Simulation summary

At the GLLB-SC level, orthorhombic BaTiO$_{3}$ (remark: doubtful) shows a hole eff. mass (directional harmonic avg.) of 1.356 m0.
At the PBEsol level, Pd3Cd3Bi2 (Pm) shows a density of states at the Fermi level of 0.444 states/eV per atom.
According to CHGNet 0.3.0 (machine-learned potential), rhombohedral CaNi$_{4}$O$_{8}$ (R-3m) (-3.6% (0001) biaxial strain, out-of-plane dimension fixed) has an energy relative to the unstrained structure of 14.85 meV per atom and an avg. in-plane stress (+ = tension) of -4.998 GPa.
At the GFN1-xTB (tight binding) level, trigonal ZrSi$_{3}$C$_{4}$ (P3m1) shows a calculated lowest direct bandgap of 0.826 eV.
At the PBE level, tetragonal Zr$_{3}$Ti$_{2}$O$_{10}$ (I4/mmm) (at p = 1.5 GPa) shows a relative volume variation of -0.623 %.
According to PET-OMat-S (machine-learned potential), trigonal LiNbO$_{3}$ (+1.5% biaxial strain parallel to (11-20)) has an energy relative to the unstrained structure of 3.030 meV per atom and an avg. in-plane stress (+ = tension) of 2.920 GPa.
At the WC level, rhombohedral CaZrO$_{3}$ (R-3) shows a calculated lowest direct bandgap of 4.778 eV.
According to LDA, Sc2InN3 (Immm) (-1% uniaxial strain along [010]) has a conduction-band effective mass of 0.40 m0.
At the r2SCAN+rVV10 level, hexagonal ZnIn$_{2}$S$_{4}$ (P6$_{3}$mc) (-3% strain applied along the [1-100] axis) (remark: without LO-TO splitting) shows a highest-frequency Γ mode without LO–TO splitting of 387 cm-1.
At the LDA level, ZrSnS2Se2 (Pm) (remark: doubtful: it includes the strain energy of another functional's geometry) shows a formation energy per atom of -0.91 eV/atom.
According to GW (G₀W₀@PBE), rhombohedral CsO$_{3}$Br (R3m) has a calculated bandgap energy of 6.43 eV.
At the AM05 level, tetragonal AuIn$_{2}$Sn$_{2}$ (I4/mmm) shows a DOS near E$_{F}$ (about ±0.2 eV) of 0.423 states/eV per atom.